Computed values

DFT-HSE06 run on Li2TlI3 in #115, neutral missing Tl atom, 48-atom supercell finished: calculated widest gap near the Fermi level = 3.672 eV, net spin moment of the cell = 1 μB, largest spin moment on one atom = 0.051 μB
DFT-PBEsol run on LaPtGa3(100) surface in #107, 8.7 Å thick finished: surface energy = 1.25 J/m2
DFT-r2SCAN run on VPd5As in #123 finished: density of states within about 0.4 eV of the Fermi level = 0.511 states/eV per atom, spin polarisation near the Fermi level = 56.98 %, largest spin moment on one atom = 2.079 μB
r²SCAN+rVV10 run on Zr2Co2Sn(110) surface in #65, 14.9 Å thick finished: work function = 3.58 eV
DFT-HSE06 run on NiPtSi4 in #123 finished: calculated band gap = 0.00 eV
DFT-HSE06 run on IrCo2AgAl4(11-20) surface in #166, 10.4 Å thick finished: calculated band gap = 0.00 eV
rev-vdW-DF2 run on Mg2PdAl(0001) surface in #194, 12.9 Å thick (remark: doubtful) finished: density of states within about 0.2 eV of the Fermi level = 0.345 states/eV per atom
EAM (force field) run on CoCu2Al4 in #12 (remark: doubtful: it relaxed to a cell whose proportions differ from the given one's by over 8%) finished: volume = 14.6 Å³/atom